DFT results

Compound	Space group	Theory	Remark	ω_max(Γ) [cm^-1]
Mg-Lu-Cu compound MgLuCu2	Cmcm	MACE-MPA-0 (machine-learned potential)	without LO-TO splitting	214
Pt-Ni-Cu-Co compound PtNi2CuCo4	P4mm	EAM (force field)	without LO-TO splitting	306
Sc-Mn-Ni compound Sc2MnNi3	Cmmm	PET-OMat-S (machine-learned potential)	without LO-TO splitting	251
Au-Zn compound AuZn2	Immm	optB88-vdW	doubtful: it relaxed to a cell whose proportions differ from the given one's by over 8%; without LO-TO splitting	211
BBO	R3c	PBEsol	without LO-TO splitting	1519
Sr2LiAuO4	P4/mmm	PBEsol	without LO-TO splitting	626
Sc5Ag4Tl	P4/mmm	PET-OMat-S (machine-learned potential)	without LO-TO splitting	201
Mg-Co-Pb compound MgCo2Pb	P4/mmm	MACE-MPA-0 (machine-learned potential)	without LO-TO splitting	266